DFT results

[r2SCAN+rVV10, from the Fermi surface] Nb3P2 (P4/m): mean plasma frequency = 2.80 eV
[r2SCAN] FeIr5 (C2/m): bulk elastic modulus = 330 GPa
[Boltzmann equation in r2SCAN+U] NiTeO4 (P21/c): proportion of κ_lat due to intermode phonon tunnelling at room temperature (Boltzmann transport, r²SCAN+U) = 1.14 %, mode-averaged phonon linewidth normalized by frequency at room temperature in r2SCAN with a Hubbard U correction = 0.9 %
[HSE06] Ga4Sb2S9 (P-3c1): calculated E_gap = 0.88 eV
[Ziman's formula (on r2SCAN's electron-phonon coupling, with PBEsol's spin-orbit correction)] TaMo7 (P4/mmm): relative increase in electron-phonon resistivity with temperature at room temperature in r²SCAN (spin-orbit correction included, if any) = 0.384 % per K
[r2SCAN] TlPb (P4/mmm): mass density = 11.18 g/cm3, E_hull (compound itself excluded from the hull) = 22 meV/atom, atomization energy per atom = 2.45 eV/atom, density of states at the Fermi level = 0.52 per eV per atom
[r2SCAN] AgZn2InTe4 (I-42m): calculated direct gap E_g^dir = 1.05 eV
[r2SCAN+rVV10] K2SO3 (P-3m1): magnetization M = 0.00 Bohr magnetons per atom
[r2SCAN] Mg2ZrSn (Fm-3m): mass density = 4.89 g/cm3, E_hull (compound itself excluded from the hull) = 499 meV/atom, atomization energy per atom = 2.91 eV/atom, density of states at the Fermi level = 0.92 per eV per atom
[r2SCAN] Mg5CdO6 (P-3m1), temperature: 300: lattice contribution to the c-axis thermal conductivity at room temperature from Boltzmann transport theory at the r2SCAN level = 6.91 W m⁻¹ K⁻¹
[Boltzmann equation in r2SCAN+rVV10] Ag2CdSnSeS3 (Cm): r2SCAN+vdW average phonon linewidth-to-frequency ratio at room temperature = 8.9 %
[r2SCAN] ZnBe2Te3 (Cc): mass density = 5.27 g/cm3, E_hull (compound itself excluded from the hull) = 10 meV/atom, atomization energy per atom = 3.14 eV/atom
[r2SCAN] TmRu2 (P63/mmc): relative width of the superconducting gap distribution on the Fermi surface (r2SCAN functional) = 62 %, ξ_0 (clean limit, r2SCAN) = 28 nm, London magnetic penetration depth of the defect-free crystal from r2SCAN = 67 nm, electron–phonon coupling constant times mean square phonon energy in r2SCAN = 220 meV², logarithmic average phonon frequency ω_log in r2SCAN = 13.3 meV
[strained cells' stresses (r2SCAN)] LiGaSi (F-43m): longitudinal modulus M passed to AMSET = 141 GPa
[HSE06] CaSiTeO6 (P312): n-type Fermi surface complexity factor N_v*K* from HSE06 = 1, HSE06 electron effective mass along the lightest direction = 0.48 m₀, m_e* (HSE06, heaviest direction) = 0.82 m₀, assured N_v*K* for electrons (HSE06) = 1, assured HSE06 electron DOS effective mass = 0.56 m₀, HSE06 minimum same-k energy spacing from the lowest conduction band to the next near the conduction band minimum (up to 5 eV) = 3.76 eV
[r2SCAN] Pd5In3 (Pbam): bulk elastic modulus = 143 GPa
[r2SCAN] Ba4ZrRu3O12 (R-3m): G = 45 GPa, E-modulus = 122 GPa
[r2SCAN] Cr3Si (Pm-3n): bulk elastic modulus = 147 GPa
[Boltzmann equation in the hybrid HSE06] Ca2In2O5 (Pnma): relative coherence contribution to the lattice thermal conductivity at room temperature (BTE, HSE06) = 13.04 %, κ_L anisotropy (max/min) at room temperature from the HSE06 phonon BTE = 1.16, phonon thermal conductivity κ_ph at room temperature in the direction of poorest heat conduction, calculated with HSE06 = 3.75 W m⁻¹ K⁻¹, average phonon broadening relative to mode frequency at room temperature from the BTE with the HSE06 hybrid functional = 2.28 %, direction-averaged lattice thermal conductivity κ_lat at room temperature from the HSE06 phonon BTE = 4.00 W m⁻¹ K⁻¹
[HSE06] Na2InAlTe4 (I-42m): formation enthalpy = -0.76 eV/atom
[HSE06] KBaBP2O8 (Cc): calculated E_gap = 7.20 eV
[r2SCAN+rVV10] Tl2GeTe5 (P4/mbm): G = 13 GPa, E-modulus = 32 GPa
[r2SCAN] InGaSe3 (P61): mass density = 5.12 g/cm3, E_hull (compound itself excluded from the hull) = -12 meV/atom, atomization energy per atom = 3.27 eV/atom
[r2SCAN] ZrVN (P4/nmm): calculated E_gap = 0.00 eV
[r2SCAN] TbZnAl (P63/mmc), (11-24) facet: work function φ = 3.66 eV
[strained cells' levels (r2SCAN, without spin-orbit coupling)] PbZrO4 (I41/a): CBM deformation potential E_def = 4.0 eV
[r2SCAN] LaZnSbO (P4/nmm): r2SCAN electronic dielectric constant = 10.33
[BSE on r2SCAN] LiCuO (I4/mmm): linear dichroism at the O 1s absorption edge = 1.37 Mb, Bethe-Salpeter exciton binding energy E_b of the first O 1s absorption peak = 0.3 eV
[the Boltzmann equation for a metal (r2SCAN, scaled by Ziman's formula, with PBEsol's spin-orbit correction)] Ni4InSb (P-6m2), spin-orbit: if heavy: Ziman resistivity ρ_e-ph at T = 77 K (r²SCAN plus SOC correction, if any) = 4.81 μΩ-cm
[r2SCAN] SrCaLaBiO6 (Pc): mass density = 6.37 g/cm3, E_hull (compound itself excluded from the hull) = -24 meV/atom, atomization energy per atom = 5.36 eV/atom
[r2SCAN+rVV10] La3P2S (Immm), (103) facet: surface energy per unit area = 0.83 J/m²
[r2SCAN] stannite CuZn2GaS4: magnetization M = 0.00 Bohr magnetons per atom